Simulation summary

HSE run on dangling bond on a Ge atom back-bonded to three Ge atoms, with F added, near the interface between GeO2 and Ge(001), depth in Ge = 0.8 Å, relative to interface 1 (remark: one site in one model; the site was built around H, so may be tight; a lower structure may be missing; not checked against measurements) finished: binding energy (positive = bound) relative to interstitial F located 7.5 Å into the Ge, with the Fermi level at the Ge valence band maximum = 1.85 eV, binding energy relative to interstitial F at a depth of 7.5 Å in the Ge (positive if bound) with the Fermi level at Ge midgap = 1.45 eV, Eb (relative to F_i at 7.5 Å depth in Ge, EF = EC of Ge, positive if bound) = 0.79 eV